Computed values

With harmonic transition-state theory on r2SCAN+rVV10//rev-vdW-DF2, we obtain for the reaction Ru(CH2CHCHCH2)(PhEt)* → Ru(CH2CHCHCH2)* + PhEt* on Ru(0001) precovered with 10.1 H per nm² (1.59 nm² cell, PhEt: ethylbenzene) (remark: the same calculation in rev-vdW-DF2 missed its lab check on clean surfaces' barriers; an adsorbate's ring lies on the surface, and has nearly left its metal; the search may have missed a lower arrangement of the layer; may be too fast, as any rise to the separated fragments isn't counted) a log10(k_f/s⁻¹) at 200 °C of 11.4, a log10(k_f/s⁻¹) at 300 °C of 11.8 and a log10(k_f/s⁻¹) at 400 °C of 12.1. With harmonic transition-state theory on r2SCAN+rVV10//rev-vdW-DF2, we obtain for the reaction CH3CH2C* → CH3CHC* + H* on Al-terminated D023-ZrAl3(110) (remark: the same calculation in rev-vdW-DF2 missed its lab check on barriers) a log10(k_f/s⁻¹) at 200 °C of 7.2, a log10(k_f/s⁻¹) at 300 °C of 8.1, a log10(k_f/s⁻¹) at 400 °C of 8.7 and a log10 of the reverse reaction rate per site in s⁻¹ at unit coverages and 300 °C of 8.8.